DFT results

[r2SCAN] Ru4Hf5Sc in P4/mmm, No. 123: number of electrons in occupied 3d states per Sc atom = 1.9, Sc 3d-band center vs. EF (occupied states) = -1.25 eV, number of electrons in occupied 5d states per Hf atom = 2.9, Hf 5d-band center vs. EF (occupied states) = -2.84 eV, number of electrons in occupied 4d states per Ru atom = 7.4, Ru 4d-band center vs. EF (occupied states) = -3.00 eV